DFT results

Within PBEsol on rescaled r²SCAN geometries, the complex of an interstitial C atom and a substitutional S_Ru defect in Ru (space group P63/mmc, hexagonal) (supercell size: 96 sites) (remark: not checked against measurements; the interaction reaches far, so further shells and periodic images may matter) is found to have a binding energy of the lowest-energy configuration found (positive = attractive) of 0.645 eV.

Within HSE06-D3(BJ) on r²SCAN+rVV10 geometries, one S atom on defective freestanding ML 1H-WSe2 (single Se vacancy in the top plane) (remark: barely checked against measurements) is found to have a binding energy E_b at the lowest-energy site (with respect to the isolated atom, positive for binding) of 6.86 eV and a change in adsorption energy from the pristine sheet to the deepest site, negative if more strongly bound of -5.13 eV.

The defect pair of platinum and off-center carbon, each replacing one nickel atom, in NiSi (space group Pnma, orthorhombic) (MnP-type structure, 96-site supercell, pair separation 3.40 Å, lattice-site separation 3.85 Å, 2 shared host neighbors, C coordinated by 4 Si and 1 Ni) was studied in PBEsol on rescaled r²SCAN geometries (remark: not checked against measurements; may include binding to the vacancy beside C; the interaction reaches far, so further shells and periodic images may matter), where its binding energy (positive for attraction) equals 0.093 eV.

Within rev-vdW-DF2 on r²SCAN+rVV10 geometries, one Sr adatom on free-standing monolayer 1H-MoS2 with a 21.8° pentagon/heptagon tilt grain boundary (S-S bonded) (remark: the same calculation in r2SCAN+rVV10 missed its lab check) is found to have an E_ads at the most favorable site, referenced to the isolated atom, positive for binding of 3.77 eV, a saddle-point energy for permeation relative to the free atom of 0.74 eV, a lowest-energy-site energy with respect to an adatom on the pristine monolayer of -2.46 eV and an energy at the top of the pass-through path measured from the adatom state on the pristine monolayer of 2.04 eV.

Interstitial H paired with interstitial O in Co (space group Fm-3m, cubic) (108-site supercell, pair separation 3.56 Å, 1 common host neighbor, H coordinated by 6 Co and O by 6 Co) was studied in RPBE on rescaled r²SCAN geometries (remark: not checked against measurements), where its binding energy (positive for attraction) equals -0.030 eV.

Within RPBE on rescaled r²SCAN geometries, the N-N pair (interstitial N) in RuAl (space group Pm-3m) (CsCl type structure, 108-site supercell, 3.65 Å apart, sharing 1 host neighbour, each N beside 2 Al and 4 Ru) (remark: not checked against measurements) is found to have a binding energy (positive for attraction) of -0.086 eV.

The Ti-H pair (Ti on Al's site and interstitial H) in Al (space group Fm-3m) (108-site supercell, 1.79 Å apart, sharing 4 host neighbours, H beside 5 Al) was studied in PBEsol on rescaled r²SCAN geometries (remark: not checked against measurements), where its binding energy (positive for attraction) equals 0.359 eV.

The Co_Cu-N_i pair in Cu (space group Fm-3m, cubic) (108-site cell, d_pair = 4.03 Å, 1 host neighbor in common, CN(N–Cu) = 6) was studied in RPBE on rescaled r²SCAN geometries (remark: not checked against measurements), where its binding energy (positive for attraction) equals 0.019 eV.

Ta single atom + 2 V_Se2 (adjacent columns) in free-standing 1H-MoSe2 monolayer was studied in r²SCAN+rVV10 (remark: this method missed its lab check; at its deepest site the atom has taken the place of one Mo, which it pushed off), where its E_ads at the most favorable site, referenced to the isolated atom, positive for binding equals 7.72 eV, its relative energy of the deepest site (zero: Ta atom in its bulk) equals 0.59 eV and its lowest-energy-site energy with respect to an adatom on the pristine monolayer equals -5.21 eV.

Within RPBE on rescaled r²SCAN geometries, the Cu_Rh-N_i pair in Rh (space group Fm-3m, cubic) (cell with 108 lattice sites, defect–defect distance 3.32 Å, 3 bridging host atoms, N 6-fold coordinated to Rh) (remark: not checked against measurements) is found to have a binding energy (positive for attraction) of 0.167 eV.

Within RPBE-D3(0) on r²SCAN+rVV10 geometries, one Si atom on free-standing monolayer h-BN with a single B vacancy (remark: barely checked against measurements) is found to have a binding energy E_b at the lowest-energy site (with respect to the isolated atom, positive for binding) of 11.08 eV and a change in adsorption energy from the pristine sheet to the deepest site, negative if more strongly bound of -10.42 eV.

Within rev-vdW-DF2 on r²SCAN+rVV10 geometries, one Cl guest atom on free-standing monolayer 1H-MoS2 with a top-and-bottom pair of V_S (closest possible) (remark: barely checked against measurements) is found to have a binding energy E_b at the lowest-energy site (with respect to the isolated atom, positive for binding) of 3.67 eV, an adsorption energy referenced to ½ Cl2, at the deepest site of -2.25 eV and a change in adsorption energy from the pristine sheet to the deepest site, negative if more strongly bound of -2.68 eV.

The defect complex of Ti_Al with off-centre O_Ni in NiAl (space group Pm-3m, cubic) (structure type: CsCl, supercell size: 108 sites) was studied in r²SCAN (remark: not checked against measurements; may include binding to the vacancy beside O), where its binding energy of the lowest-energy configuration found (positive = attractive) equals 0.551 eV.

Within rev-vdW-DF2 on r²SCAN+rVV10 geometries, one Se atom on free-standing monolayer h-BN with a four-atom hole (one N and its three neighbours) (remark: barely checked against measurements) is found to have a binding energy E_b at the lowest-energy site (with respect to the isolated atom, positive for binding) of 5.06 eV.

Interstitial H paired with F sitting off-centre in the Mo vacancy in Mo (space group Im-3m, cubic) (supercell of 108 sites, d(F–H) = 2.13 Å, no host neighbors in common, CN(F–Mo) = 5, CN(H–Mo) = 3) was studied in PBEsol on rescaled r²SCAN geometries (remark: not checked against measurements; may include binding to the vacancy beside F; the interaction reaches far, so further shells and periodic images may matter), where its binding energy (positive for attraction) equals 0.917 eV.

Within rev-vdW-DF2 on r²SCAN+rVV10 geometries, one N atom on free-standing graphene with a divacancy whose 4 rim atoms are replaced by O (remark: barely checked against measurements) is found to have a binding energy E_b at the lowest-energy site (with respect to the isolated atom, positive for binding) of 2.56 eV, an adsorption energy referenced to ½ N2, at the deepest site of 2.56 eV and a change in adsorption energy from the pristine sheet to the deepest site, negative if more strongly bound of -1.77 eV.

Within HSE06+rVV10 on r²SCAN+rVV10 geometries, one Fe atom on free-standing monolayer 1H-MoSe2 with a vacancy of one Mo and three of its Se neighbours (cut from the upper face) (remark: the same calculation in r2SCAN+rVV10 missed its lab check) is found to have an E_ads at the most favorable site, referenced to the isolated atom, positive for binding of 4.24 eV, a saddle-point energy for permeation relative to the free atom of -4.12 eV, a lowest-energy-site energy with respect to an adatom on the pristine monolayer of -3.50 eV and an energy at the top of the pass-through path measured from the adatom state on the pristine monolayer of -3.39 eV.

Within HSE06+rVV10 on r²SCAN+rVV10 geometries, Re single atom + 2 V_Se2 (adjacent columns) in free-standing 1H-MoSe2 monolayer (remark: the same calculation in r2SCAN+rVV10 missed its lab check) is found to have an E_ads at the most favorable site, referenced to the isolated atom, positive for binding of 5.88 eV and a lowest-energy-site energy with respect to an adatom on the pristine monolayer of -4.87 eV.

Within r²SCAN+rVV10 on rev-vdW-DF2 geometries, V adatom on free-standing 1L 1H-TaS2 with one top-face S atom exchanged for O (remark: this method missed its lab check; noisy, as this method makes the sheet falsely magnetic) is found to have an E_ads at the most favorable site, referenced to the isolated atom, positive for binding of 5.05 eV, a saddle-point energy for permeation relative to the free atom of -2.10 eV, a lowest-energy-site energy with respect to an adatom on the pristine monolayer of -0.51 eV and an energy at the top of the pass-through path measured from the adatom state on the pristine monolayer of 2.44 eV.

one F atom on free-standing monolayer h-BN with a four-atom hole (one B and its three neighbours) was studied in RPBE-D3(0) on r²SCAN+rVV10 geometries (remark: barely checked against measurements), where its binding energy E_b at the lowest-energy site (with respect to the isolated atom, positive for binding) equals 3.76 eV, its adsorption energy referenced to ½ F2, at the deepest site equals -2.78 eV and its change in adsorption energy from the pristine sheet to the deepest site, negative if more strongly bound equals -1.96 eV.

Within HSE06+rVV10 on r²SCAN+rVV10 geometries, one Cs atom on free-standing monolayer 1H-MoS2 with a 21.8° tilt boundary of pentagons and heptagons, with S-S bonds (remark: the same calculation in r2SCAN+rVV10 missed its lab check) is found to have an E_ads at the most favorable site, referenced to the isolated atom, positive for binding of 3.51 eV, a saddle-point energy for permeation relative to the free atom of 6.26 eV, a lowest-energy-site energy with respect to an adatom on the pristine monolayer of -1.33 eV and an energy at the top of the pass-through path measured from the adatom state on the pristine monolayer of 8.44 eV.

Within r²SCAN+rVV10, one Mg atom on a free-standing 1H-MoTe2 monolayer with a top-bottom Te vacancy pair at the closest possible separation (remark: this method missed its lab check; at its deepest site the atom has taken the place of one Mo, which it pushed off) is found to have an E_ads at the most favorable site, referenced to the isolated atom, positive for binding of 1.50 eV, a relative energy of the deepest site (zero: Mg atom in its bulk) of 0.31 eV and a lowest-energy-site energy with respect to an adatom on the pristine monolayer of -1.15 eV.

Within RPBE-D3(0) on r²SCAN+rVV10 geometries, one Si guest atom on free-standing monolayer 1H-WSe2 with a top-and-bottom pair of V_Se (closest possible) (remark: barely checked against measurements) is found to have a binding energy E_b at the lowest-energy site (with respect to the isolated atom, positive for binding) of 3.81 eV and a change in adsorption energy from the pristine sheet to the deepest site, negative if more strongly bound of -2.50 eV.

one Sr atom on free-standing single-layer h-BN with a tetravacancy (one N and its three neighbours) having 6 H-terminated rim atoms, one H each was studied in HSE06+rVV10 on r²SCAN+rVV10 geometries (remark: the same calculation in r2SCAN+rVV10 missed its lab check), where its E_ads at the most favorable site, referenced to the isolated atom, positive for binding equals 0.29 eV, its saddle-point energy for permeation relative to the free atom equals 1.44 eV, its lowest-energy-site energy with respect to an adatom on the pristine monolayer equals -0.06 eV and its energy at the top of the pass-through path measured from the adatom state on the pristine monolayer equals 1.68 eV.

Within RPBE on r²SCAN+rVV10 geometries, one Sc atom on free-standing monolayer 1H-MoSe2 with O in place of one Se of the upper face (remark: the same calculation in r2SCAN+rVV10 missed its lab check) is found to have an E_ads at the most favorable site, referenced to the isolated atom, positive for binding of 2.73 eV, a saddle-point energy for permeation relative to the free atom of -0.15 eV, a lowest-energy-site energy with respect to an adatom on the pristine monolayer of -1.44 eV and an energy at the top of the pass-through path measured from the adatom state on the pristine monolayer of 1.15 eV.

one Pb atom on free-standing monolayer 1H-WS2 with two neighbouring S vacancies in the upper face was studied in HSE06+rVV10 on r²SCAN+rVV10 geometries (remark: the same calculation in r2SCAN+rVV10 missed its lab check), where its E_ads at the most favorable site, referenced to the isolated atom, positive for binding equals 3.32 eV, its saddle-point energy for permeation relative to the free atom equals 3.72 eV, its lowest-energy-site energy with respect to an adatom on the pristine monolayer equals -2.38 eV and its energy at the top of the pass-through path measured from the adatom state on the pristine monolayer equals 4.66 eV.

Within rev-vdW-DF2 on r²SCAN+rVV10 geometries, lone lead atom on a free-standing one-layer 1T-SnS2 membrane with one missing S atom in the top face (remark: the same calculation in r2SCAN+rVV10 missed its lab check) is found to have an E_ads at the most favorable site, referenced to the isolated atom, positive for binding of 3.39 eV, a saddle-point energy for permeation relative to the free atom of -1.82 eV, a lowest-energy-site energy with respect to an adatom on the pristine monolayer of -0.74 eV and an energy at the top of the pass-through path measured from the adatom state on the pristine monolayer of 0.83 eV.

one F atom on defective freestanding ML 1H-WSe2 (single Se vacancy in the top plane) was studied in r²SCAN+rVV10 (remark: barely checked against measurements), where its binding energy E_b at the lowest-energy site (with respect to the isolated atom, positive for binding) equals 4.25 eV, its adsorption energy referenced to ½ F2, at the deepest site equals -3.41 eV and its change in adsorption energy from the pristine sheet to the deepest site, negative if more strongly bound equals -2.73 eV.

Within PBEsol on rescaled r²SCAN geometries, interstitial H paired with interstitial O in Nb (space group Im-3m, cubic) (108-site supercell, pair separation 4.08 Å, 1 common host neighbor, H coordinated by 4 Nb and O by 6 Nb) (remark: not checked against measurements) is found to have a binding energy (positive for attraction) of 0.064 eV.

Within HSE06-D3(BJ) on r²SCAN+rVV10 geometries, h-BN monolayer (free-standing) with a four-atom hole from one N and its three neighbours, 6 rim atoms each holding one H, plus one B atom (remark: barely checked against measurements; a lower state that displaces an atom of the sheet isn't counted) is found to have a binding energy E_b at the lowest-energy site (with respect to the isolated atom, positive for binding) of 2.42 eV and a change in adsorption energy from the pristine sheet to the deepest site, negative if more strongly bound of -1.82 eV.

Within r²SCAN+rVV10, one Zn atom on free-standing monolayer 1H-MoTe2 with O in place of one Te of the upper face (remark: this method missed its lab check) is found to have an E_ads at the most favorable site, referenced to the isolated atom, positive for binding of 0.59 eV, a saddle-point energy for permeation relative to the free atom of 1.67 eV, a relative energy of the deepest site (zero: Zn atom in its bulk) of 1.10 eV, an E_TS for penetration vs. bulk Zn of 3.36 eV, a lowest-energy-site energy with respect to an adatom on the pristine monolayer of -0.38 eV and an energy at the top of the pass-through path measured from the adatom state on the pristine monolayer of 1.88 eV.

single Re atom on free-standing monolayer 1H-WS2 with a V_WS6 vacancy complex (one W and its six S neighbours missing) was studied in RPBE on r²SCAN+rVV10 geometries (remark: the same calculation in r2SCAN+rVV10 missed its lab check; the empty opening is metastable), where its E_ads at the most favorable site, referenced to the isolated atom, positive for binding equals 7.95 eV and its lowest-energy-site energy with respect to an adatom on the pristine monolayer equals -7.51 eV.